HSE run on BeMg2SeTe2 [Imm2] finished: longest Te–neighbour distance in the first coordination sphere = 2.437 Å
HSE run on MgCdTe2 [Amm2], [010] axis strained uniaxially by +1% finished: longest Te–neighbour distance in the first coordination sphere = 2.931 Å, mean transverse normal strain = -0.281 %
r2SCAN+rVV10 run on Sn2SeTe [Cm], +0.5% uniaxial strain along [100] finished: longest Te–neighbour distance in the first coordination sphere = 3.374 Å, mean transverse normal strain = -0.061 %
r2SCAN+D3(BJ) run on Pt3TiTeSe7 [Cm], (001) in-plane biaxial strain of +0.8% finished: longest Te–neighbour distance in the first coordination sphere = 2.886 Å, εzz (z normal to the (001) plane) = -0.453 %